DFT results

Q: What does GGA-PBEsol give for B2 PdBe in Pm-3m?
A: The intrinsic (phonon-limited) resistivity along the easy transport direction at 300 K is 9.57 uOhm cm, the ratio of the resistivity along the least conductive direction to that along the most conductive is 1.00, the phonon-limited electrical resistivity at 77 K from the Ziman formula is 1.18 uOhm cm, the temperature coefficient of the phonon-limited resistivity at 300 K is 0.408 % per K, the τ_Drude(300 K) is 10.1 fs and the DFT-PBEsol intraband plasma frequency is 7.11 eV.

Task: estimate the r2SCAN+rVV10 result for MgP4 in P2_1/c, monoclinic.
Answer: largest eigenvalue of κ_lat (r2SCAN, phonon BTE, T = 300 K) 10.16 W m⁻¹ K⁻¹